First-principles data

Zn₀.₆₅Sn₀.₂Ga₀.₁₅O₁.₂₇₅ glass by r2SCAN (remark: a learned potential made the glass) => static dielectric constant 13.6
amorphous Ge26Se64Te10 by r2SCAN+rVV10 (remark: a learned potential made the glass) => density 4.266 g/cm³, Young's modulus 13.0 GPa, mean coordination 2.52, mean bond length 2.408 Å, formation energy -0.146 eV/atom
amorphous Si80B20 oxynitride with 60% N by r2SCAN with HSE06's shift (remark: a learned potential made the glass) => calculated Tauc gap 4.64 eV, refractive index at 633 nm 1.793
Zr₀.₅₄La₀.₄₆OxNy glass (N/(N+O) = 0.11) by r2SCAN (remark: a learned potential made the glass) => static dielectric constant 25.9
amorphous Si49Al26Ba25 oxide by r2SCAN+rVV10 (remark: a learned potential made the glass) => density 3.451 g/cm³, Young's modulus 65.5 GPa, mean coordination of the cations 4.90, mean bond length 2.114 Å, formation energy -3.16 eV/atom
Ge₂₈S₁₀Se₃₈Si₂₄ glass by r2SCAN with HSE06's shift (remark: a learned potential made the glass; this method failed a lab check: Tauc gap, between like materials) => calculated Tauc gap 1.20 eV
amorphous Zr33Si31Ti19Hf17 oxide by r2SCAN with HSE06's shift (remark: a learned potential made the glass) => calculated Tauc gap 4.57 eV, refractive index at 633 nm 1.994
Al₀.₆₅B₀.₃₅OxNy glass (N/(N+O) = 0.39) by r2SCAN (remark: a learned potential made the glass) => static dielectric constant 7.56
Ge₁₄Sb₃₆Te₅₀ glass by r2SCAN with HSE06's shift (remark: a learned potential made the glass) => refractive index at 1550 nm 5.071
S₆₂Sb₃₈ glass by r2SCAN with HSE06's shift (remark: a learned potential made the glass; this method failed a lab check: Tauc gap, between like materials) => calculated Tauc gap 2.03 eV
amorphous Hf51Ba28Ti21 oxide by r2SCAN with HSE06's shift (remark: a learned potential made the glass) => calculated Tauc gap 4.54 eV, refractive index at 633 nm 2.000
amorphous In43Sn28Hf15Zn14 oxide by r2SCAN+rVV10 (remark: a learned potential made the glass) => density 7.035 g/cm³, Young's modulus 114 GPa, mean coordination of the cations 5.68, mean bond length 2.105 Å, formation energy -2.08 eV/atom
In₀.₄₃Ga₀.₃₁Zn₀.₂₆O₁.₃₇ glass by r2SCAN+rVV10 (remark: a learned potential made the glass) => density 6.088 g/cm³, Young's modulus 102 GPa, mean coordination of the cations 4.96, mean bond length 2.043 Å, formation energy -1.79 eV/atom
amorphous Hf31Zr29La21Ti19 oxide by r2SCAN with HSE06's shift (remark: a learned potential made the glass) => calculated Tauc gap 4.56 eV, refractive index at 633 nm 2.153
Hf₀.₄₇Si₀.₃₁Zr₀.₂₂OxNy glass (N/(N+O) = 0.33) by r2SCAN (remark: a learned potential made the glass) => static dielectric constant 17.9
Al₀.₆₈Hf₀.₂Nb₀.₁₂O₁.₇₂ glass by r2SCAN (remark: a learned potential made the glass) => static dielectric constant 13.9